Calculations on a vanadium substitutional on Pt in 1T-PtS₂ (x_V = 25%) with DFT (LDA) (remark: doubtful: the moment doesn't fit the electron count, so bands are partly filled on this k-mesh) yield a net spin moment of the cell of 1.189 μB and a largest spin moment on one atom of 1.195 μB.
Calculations on a neutral Ni vacancy in cubic Mg₂NiAg [Fm-3m] (supercell size: 32 atoms, reference: pure elements) with PET-OMat-S (machine-learned potential) yield a formation energy of 0.38 eV.
Calculations on a neutral O vacancy (site 5 of 6) in Ca4LuB3O10 [Cm] (36-atom cell) with DFT-HSE06 yield a mean outward shift of the defect site's first shell of neighbours of -0.140 Å and a largest shift of a host atom of 0.148 Å.
Calculations on NiAl2 [C2/m] with DFT-PBEsol yield a volume of 13.3 Å³ per atom.
Calculations on monoclinic Cd₂Hg₃S₂Se₃ [Cm] with DFT-PBEsol yield an energy of mixing from Cd5S2Se3 and Hg5S2Se3 in the Cm structure of 3.869 meV/atom.
With r2SCAN+D3(BJ), we obtain for a neutral interstitial O atom in monoclinic In₈Te₃Se₄S [Pm] (supercell size: 32 atoms, reference: pure elements) a formation energy of -1.88 eV.
With PET-OMat-S (machine-learned potential), we obtain for the hexagonal Hf₃Rh₂NiGa₃ (10-10) surface [P-62m] (6.1-Å-thick slab) a surface energy of 1.81 J/m².
With SevenNet-l3i5 (machine-learned potential), we obtain for PbMgAsO4Cl [C2/c] a formation energy of -1.52 eV per atom.
Calculations on a neutral Ga-on-In antisite (site 2 of 3) in In3Ga2As4Sb [Cm] (30-atom cell, from the pure elements) with DFT-HSE06 (remark: doubtful: it includes the strain energy of another functional's geometry) yield a formation energy of -0.08 eV.
Calculations on the monoclinic CsLiPbSe₂ (010) surface [C2/m] (9.0-Å-thick slab) with HSE03+SOC yield an ionization energy of 3.87 eV.
With DFT (LDA), we obtain for a Pt substitutional on Co (next to 6 Sc and 3 Zn) in trigonal ScCoZn [P31m] (on 1 of 9 sublattice sites) (remark: doubtful: it includes the strain energy of another functional's geometry) a substitution energy of -1.66 eV.
Calculations on trigonal CsAgRuBr₆ [P312] with DFT-PBEsol yield a magnetic moment of 0.22 μB per atom.
Calculations on a neutral interstitial Li atom in monoclinic Hg₂TeBr₃ [P2₁/c] (periodic cell with 24 atoms) with TM yield a net spin moment of the cell of 1 μB and a largest spin moment on one atom of 0.287 μB.
With r2SCAN+D3(BJ)-ATM, we obtain for an As substitutional on Sn in cubic Ti₃Sn [Pm-3m] (on 1 of 8 sublattice sites) a substitution energy of -0.76 eV.
Calculations on a neutral S vacancy (next to 1 Be, 2 Hg and 1 Zn) in monoclinic Be₂HgZnS₄ [Cm] (periodic cell with 32 atoms) with DFT-HSE06 yield a computed widest gap near the Fermi level of 3.097 eV and a computed gap between filled and empty levels of 3.097 eV.
Calculations on an Au substitutional on Mn in thortveitite-type Mn₂P₂O₇ (on 1 of 8 sublattice sites) with DFT-r2SCAN (remark: not the ground state) yield a substitution energy of 5.34 eV.
With DFT (LDA), we obtain for tetragonal RuAl₃ [P4₂/mnm] (remark: doubtful: it includes the strain energy of another functional's geometry) a formation energy of -0.46 eV per atom.
Calculations on the hexagonal Y₃CoAl₃Sn₂ (10-10) surface [P-62m] (6.2-Å-thick slab) with DFT-HSE06 (remark: doubtful: it includes the strain energy of another functional's geometry) yield a surface energy of 1.14 J/m².
With DFT-r2SCAN, we obtain for a Sb substitutional on Te in tetragonal CuZn₂GaTe₄ [I-42m] (on 1 of 16 sublattice sites) a substitution energy of 1.20 eV.
With DFT-PBEsol, we obtain for monoclinic Be₂Zn₂TeS₃ [Cm] a mean distance from Te to its 4 nearest neighbours of 2.458 Å and a mean distance from S to its 4 nearest neighbours of 2.241 Å.
With mTASK, we obtain for the trigonal In₂AlPAs₂ (10-10) surface [P-3m1] (13.4-Å-thick slab) (remark: doubtful) a work function of 4.49 eV.
With EAM (force field), we obtain for rhombohedral Co₂PdNi₂ [R-3m] a shear modulus (Hill average) of 58.13 GPa, a Young's modulus (Hill average) of 155.8 GPa, an elastic constant C11 of 264.1 GPa, an elastic constant C12 of 124.8 GPa, an elastic constant C13 of 102.5 GPa and an elastic constant C33 of 276.4 GPa.
Calculations on the (001) surface of Rh2WO6 [P42/mnm] (13.5 Å film) with DFT-r2SCAN yield an electron affinity of 4.25 eV.
With r2SCAN+SOC, we obtain for the orthorhombic ZrPdSb (001) surface [Pnma] (4.0-Å-thick slab) a work function of 3.86 eV.